Computed values

We ran GGA-PBE on rhombohedral Cu3PO4F3 (space group #146) and found that its density is 3.423 g/cm³, its mean distance to the nearest neighbour is 1.738 Å, its lattice constant a is 11.24 Å, its lattice constant c is 4.559 Å and its mean distance from the Cu site to its 4 nearest neighbours is 1.960 Å.
We ran GGA-PBEsol on GaAlP2 (space group Pmn21) and found that its hole mass (harmonic mean over directions) is 0.273 m_e.
When trigonal ordered Ga0.5Al0.5N (space group #156) (-0.8% (10-10) biaxial strain) is calculated with LDA, the calculated band gap is 2.65 eV.
When monoclinic GeSiN2O (space group #9) (-3% (001) biaxial strain) is calculated with PET-OMAD-S (machine-learned potential), the volume is 12.2 Å³/atom.
We ran GGA-PBEsol on In2PAs (space group P-4m2) and found that its lattice constant a is 4.232 Å, its lattice constant c is 5.980 Å, its density is 5.203 g/cm³ and its mean distance to the nearest neighbour is 2.577 Å.
When trigonal ordered Hg0.5Zn0.5S (space group #156) (at 1 GPa) is calculated with Stillinger-Weber (force field), the volume is 22.1 Å³/atom.
We ran PW91 on cubic Ba2PbTiO6 (space group #225) (remark: doubtful) and found that its hole mass (harmonic mean over directions) is 1.262 m_e.
When rhombohedral YScO3 (space group #167) is calculated with GGA-PBEsol, the energy of formation is -3.57 eV/atom.